Simulation summary

Compound, Space group, Case, Method, Result
CeCoAl4, Pmma, -, DFT-r2SCAN, formation energy E_f of the most favorable swap defect between two different elements 2.38 eV
cubic ZrTaCo₄, "F4̄3m, No. 216", -, DFT-r2SCAN, atomic volume 13 Å³ per atom
Ca2Mo3O8, P-1, -, r2SCAN+U, enthalpy of formation -2.5 eV per atom
hexagonal V₂AlN, "P6₃/mmc, No. 194", (101̄0) surface plane, DFT-r2SCAN, "molecular H₂O adsorption energy (DFT, r2SCAN) -0.68 eV"
Cu8Mg16In7TaSe32, P1, -, r2SCAN+rVV10, enthalpy of formation -0.9 eV per atom
tetragonal Sr₂AgScO₄, "P4/mmm, No. 123", -, DFT (LDA), density 5.10 g/cm³; decomposition energy (negative if stable) 101 meV/atom
MoSi2-type Hf₂Cu, "I4/mmm, No. 139", (100) surface plane, DFT-r2SCAN, E_surf 2.2 J/m²
monoclinic Sc₆Bi₅Te, "C2/m, No. 12", -, r2SCAN+rVV10, bulk modulus K 67 GPa
orthorhombic strontium metavanadate, "Pnma, No. 62", (001) surface plane, DFT-r2SCAN, semilocal EA 4.27 eV; depth of the valence band maximum below the vacuum level in semilocal DFT 7.50 eV
ThZr3N, Pmn21, -, DFT-r2SCAN, density 8.03 g/cm³; decomposition energy (negative if stable) 120 meV/atom; cohesive energy (E_coh) 6.27 eV per atom; DOS at E_F 0.73 per eV per atom
Y5Ge3, P63/mcm, -, DFT-r2SCAN, elastic shear modulus 56 GPa; E 133 GPa
monoclinic Ce₂Ru₃Ir₃B₄, "P2/m, No. 10", -, DFT-r2SCAN, atomic volume 13 Å³ per atom
cubic La₃Al, "Pm3̄m, No. 221", (211) surface plane, DFT-r2SCAN, E_surf 0.9 J/m²
hexagonal PtTl, "P6₃/mmc, No. 194", (213̄0) surface plane, DFT-r2SCAN, E_surf 0.8 J/m²
Mg2Pd3Au, P21/m, slab: large, RPBE, ΔE_H (RPBE) -0.263 eV; RPBE adsorption energy of H relative to that of CO 0.83 eV
monoclinic La₃Mg₇Ir₄, "C2/m, No. 12", -, DFT-r2SCAN, magnetic moment per atom 0.0 μB/atom